Computed values

* AlPS₃ [C2/m]: r2SCAN+D3(BJ) atomic volume 22.2 Å³ per atom
* cubic perovskite MoBaO₃, under uniaxial strain of -2% in the [111] direction: SG4 (remark: without LO-TO splitting) top zone-centre optical mode 575 cm⁻¹
* LiAg2NbSeS3 [Cm]: hybrid DFT (HSE06) formation enthalpy -0.82 eV per atom
* CdNi₂Ba [R-3m], using the BaRh₂Cd cell parameters: DFT-PBEsol electronic density of states near the Fermi level (within about 0.2 eV) 0.737 states/eV per atom, avg. Fermi velocity v_F 4.245 10⁵ m/s